{"formula": "monoclinic BiCo2F9", "sg": "#5", "xc": "r2SCAN+U", "highest mode slope [cm-1/GPa]": 1.6, "highest mode Gruneisen parameter": 0.05, "least Gruneisen parameter of modes from 50 cm-1": -0.7, "bulk modulus [GPa]": 19}